r2SCAN predicts that the (110) face of Ag-Cd compound AgCd (Pm-3m) (11.7 Å slab) has an avg. NN distance r_NN of 2.890 angstrom, a distance between the top and bottom atomic planes of the slab of 9.758 angstrom and a shortest interatomic distance of 2.875 angstrom.

PBE+D3(BJ) gives a two-dimensional structure of ordered GaSe0.5S0.5 (P-3m1) (2L) an avg. NN distance r_NN of 2.410 angstrom, a z_max − z_min of the atomic positions of 12.64 angstrom and a mean interlayer spacing ⟨d⟩ of 8.001 angstrom.

PBEsol predicts that the (11-20) face of cadmium metaarsenate (P-31m) (7.3 Å slab) has an avg. NN distance r_NN of 1.837 angstrom, a distance between the top and bottom atomic planes of the slab of 6.822 angstrom and a shortest interatomic distance of 1.681 angstrom.

PBEsol gives the (010) face of titanium niobium silicide (TiNbSi2) (Cmmm) (6.7 Å slab) an avg. NN distance r_NN of 2.573 angstrom, a distance between the top and bottom atomic planes of the slab of 4.406 angstrom and a shortest interatomic distance of 2.562 angstrom.

PBE gives the (11-20) face of zinc silicon nitride (R3m) (4.6 Å slab) an avg. NN distance r_NN of 1.754 angstrom, a distance between the top and bottom atomic planes of the slab of 3.661 angstrom and a shortest interatomic distance of 1.645 angstrom.

PBEsol predicts that a (11-20) film of Ta2AsP (about 10 Å thick, with Bi for the outermost As) has an avg. NN distance r_NN of 2.528 angstrom, a z_max − z_min of the atomic positions of 9.940 angstrom and a d_NN between a substituted site and the rest of the film of 2.935 angstrom.

PBEsol gives the (10-10) face of platinum telluride (PtTe) (P6_3/mmc) (14.6 Å slab) an avg. NN distance r_NN of 2.766 angstrom, a distance between the top and bottom atomic planes of the slab of 13.14 angstrom and a shortest interatomic distance of 2.751 angstrom.

PBEsol gives the (110) surface of TiCrN2 (P4/mmm) (4.2 Å film) an avg. NN distance r_NN of 1.971 angstrom, a distance between the top and bottom atomic planes of the slab of 2.283 angstrom and a shortest interatomic distance of 1.953 angstrom.

PBEsol predicts that the (100) surface of In5P4Sb (I-4m2) (4.3 Å film) has an avg. NN distance r_NN of 2.513 angstrom, a distance between the top and bottom atomic planes of the slab of 4.149 angstrom and a shortest interatomic distance of 2.476 angstrom.

PBE predicts that the (11-20) face of Ga3AsSb2 (P3m1) (8.6 Å slab) has an avg. NN distance r_NN of 2.580 angstrom, a distance between the top and bottom atomic planes of the slab of 7.242 angstrom and a shortest interatomic distance of 2.469 angstrom.

PBEsol predicts that the (100) face of Au-Bi compound Au3Bi (Pmmn) (4.6 Å slab) has an avg. NN distance r_NN of 2.784 angstrom, a distance between the top and bottom atomic planes of the slab of 2.534 angstrom and a shortest interatomic distance of 2.749 angstrom.

PBE predicts that the (100) face of silver antimonide (Ag3Sb) (Pmmn) (9.8 Å slab) has an avg. NN distance r_NN of 2.943 angstrom, a distance between the top and bottom atomic planes of the slab of 7.397 angstrom and a shortest interatomic distance of 2.917 angstrom.

LDA gives the (100) face of tungsten chromium silicide (WCrSi4) (Cmmm) (4.4 Å slab) (remark: doubtful) an avg. NN distance r_NN of 2.420 angstrom, a distance between the top and bottom atomic planes of the slab of 2.375 angstrom and a shortest interatomic distance of 2.397 angstrom.

PBEsol gives the (100) face of cobalt nickel silicide (CoNiSi4) (P4/nmm) (3.8 Å slab) an avg. NN distance r_NN of 2.279 angstrom, a distance between the top and bottom atomic planes of the slab of 2.033 angstrom and a shortest interatomic distance of 2.259 angstrom.

PBE+D3(BJ) predicts that a two-dimensional structure of NbW2S3Se3 (Cm) (2L) has an avg. NN distance r_NN of 2.454 angstrom, a z_max − z_min of the atomic positions of 9.608 angstrom and a mean interlayer spacing ⟨d⟩ of 6.120 angstrom.

PBEsol predicts that the (100) face of ordered FeSe0.5Te0.5 (Pmmn) (3.9 Å slab) has an avg. NN distance r_NN of 2.390 angstrom, a distance between the top and bottom atomic planes of the slab of 2.892 angstrom and a shortest interatomic distance of 2.321 angstrom.